First-principles data

| crystal | symmetry | system | method | remark | result |
|---|---|---|---|---|---|
| ordered SnTe1.5Se0.5 | R-3m | - | r2SCAN+rVV10 | doubtful | density of states within about 0.4 eV of the Fermi energy 0.457 states/eV per atom |
| B3N2P | P3m1 | - | LDA | - | density of states within about 0.4 eV of the Fermi energy 0.056 states/eV per atom |
| Mo5B2Si | I4/mcm | - | r2SCAN | - | density of states within about 0.4 eV of the Fermi energy 0.584 states/eV per atom |
| W3TiSe4Te4 | Pmm2 | - | PBE+D3(BJ) | - | density of states within about 0.4 eV of the Fermi energy 0.338 states/eV per atom |
| B-phase vanadium dioxide | - | - | LDA | - | density of states within about 0.4 eV of the Fermi energy 0.510 states/eV per atom; electron spin polarization in an energy window around EF 60.27 % |
| Se2MoO9 | Cmmm | at 6 GPa | PBEsol | doubtful | density of states within about 0.4 eV of the Fermi energy 0.207 states/eV per atom |
| Ti3TaNb4Ru8 | P4mm | - | PBE+SOC | - | density of states within about 0.4 eV of the Fermi energy 0.779 states/eV per atom |
| TaMo3S5Te3 | Pm | +1.6% uniaxial strain along [100] | LDA | - | density of states within about 0.4 eV of the Fermi energy 0.306 states/eV per atom |
| V2WMoS8 | P-6m2 | - | r2SCAN | - | density of states within about 0.4 eV of the Fermi energy 0.120 states/eV per atom; electron spin polarization in an energy window around EF -27.33 %; maximum atom-resolved spin moment 0.987 μ_B |
| ScB5P6 | Amm2 | - | PBE+D3(BJ) | - | density of states within about 0.4 eV of the Fermi energy 0.239 states/eV per atom |
| VGe2Sb | P3m1 | at 6 GPa | LDA | - | density of states within about 0.4 eV of the Fermi energy 0.705 states/eV per atom |
| W3ReS4Se4 | P3m1 | at 4 GPa | SCAN | - | density of states within about 0.4 eV of the Fermi energy 0.208 states/eV per atom |
| Zr4Nb2C3N3 | P-3m1 | +3.6% uniaxial strain along [11-20] | PBE | - | density of states within about 0.4 eV of the Fermi energy 0.298 states/eV per atom |
| HfCoNiSi2 | C2 | - | PBE | - | density of states within about 0.4 eV of the Fermi energy 0.614 states/eV per atom; electron spin polarization in an energy window around EF 0.59 %; maximum atom-resolved spin moment 0.278 μ_B; configurational energy (I-4m2 ordering taken as zero) -9.760 meV per atom |
| NbTiO4 | Pmn21 | on the lattice of NbWO4 | r2SCAN | - | density of states within about 0.4 eV of the Fermi energy 0.219 states/eV per atom |
| zirconium monosilicide (ZrSi) | Pnma | on the lattice of IrSi | LDA | - | density of states within about 0.4 eV of the Fermi energy 0.747 states/eV per atom |
| Sn3Si4C3Ge4 | R3m | at 2 GPa | r2SCAN | - | density of states within about 0.4 eV of the Fermi energy 0.259 states/eV per atom |
| Ag2V3S6Te | P-62m | -2.4% uniaxial strain along [1-100] | r2SCAN | - | density of states within about 0.4 eV of the Fermi energy 0.417 states/eV per atom; energy difference ΔE with respect to the unstrained lattice 4.970 meV per atom; longitudinal stress in uniaxial tension (+) or compression (−) -3.727 GPa |
| TaTi2C2Si | P-6m2 | +0.8% uniaxial strain along [11-20] | AM05 | - | density of states within about 0.4 eV of the Fermi energy 0.358 states/eV per atom |
| Ni3Sb2PCl | C2 | -1% uniaxial strain along [001] | PBEsol | - | density of states within about 0.4 eV of the Fermi energy 0.523 states/eV per atom; energy difference ΔE with respect to the unstrained lattice 0.366 meV per atom; longitudinal stress in uniaxial tension (+) or compression (−) -0.701 GPa |
| ZrNb2N3 | P-62m | - | optB88-vdW | - | density of states within about 0.4 eV of the Fermi energy 0.341 states/eV per atom |
| ordered Ta0.5Nb0.5C | C2/m | C2/m order | revPBE | - | density of states within about 0.4 eV of the Fermi energy 0.341 states/eV per atom |
| ZrMo3Te8 | Pm | +1.2% uniaxial strain along [001] | rVV10 | - | density of states within about 0.4 eV of the Fermi energy 0.535 states/eV per atom; energy difference ΔE with respect to the unstrained lattice 0.420 meV per atom; longitudinal stress in uniaxial tension (+) or compression (−) 0.364 GPa |
| Hf3Al3C5 | P63/mmc | -1% biaxial strain in the (0001) plane | rSCAN | - | density of states within about 0.4 eV of the Fermi energy 0.075 states/eV per atom |
| Nb2W2SSe7 | P3m1 | - | LDA | - | density of states within about 0.4 eV of the Fermi energy 0.388 states/eV per atom |
| Sr2HfRuO6 | P4/mbm | - | PBE | - | density of states within about 0.4 eV of the Fermi energy 0.382 states/eV per atom |
| Co3NiSi8 | I4/mmm | -0.75% uniaxial strain along [110] | r2SCAN | - | density of states within about 0.4 eV of the Fermi energy 0.257 states/eV per atom |
| TaHfW2N4 | Pmm2 | Pmm2 order with 22% unlike pairs | LDA | - | density of states within about 0.4 eV of the Fermi energy 0.259 states/eV per atom; ΔE relative to the Pmm2 ordered structure (44% unlike pairs) 51.25 meV per atom |
| LiVBr4 | I41md | - | PBEsol | doubtful | density of states within about 0.4 eV of the Fermi energy 0.531 states/eV per atom; electron spin polarization in an energy window around EF 99.98 %; maximum atom-resolved spin moment 1.909 μ_B |
| W6C5 | C2/m | - | PBEsol | - | density of states within about 0.4 eV of the Fermi energy 0.342 states/eV per atom |
| PbGe11 | P3m1 | - | RPBE | - | density of states within about 0.4 eV of the Fermi energy 0.115 states/eV per atom |
| TiNbN2 | Imma | - | SCAN | - | density of states within about 0.4 eV of the Fermi energy 0.426 states/eV per atom |